Calculated properties

With DFT (LDA), we obtain for Co₄FeMn in #191 (under uniaxial strain of -1.2% in the [0001] direction) (remark: doubtful) a net spin moment of 0.55 μB per atom.
Calculations on OsTi in #166 with PET-OMAD-S (machine-learned potential) yield a modulus of rigidity (Hill average) of 119.2 GPa, a modulus of elasticity (Hill average) of 305.8 GPa, a stiffness matrix element C11 of 406.5 GPa, a stiffness matrix element C12 of 147.6 GPa, a stiffness matrix element C44 of 112.9 GPa and a ν_H of 0.282.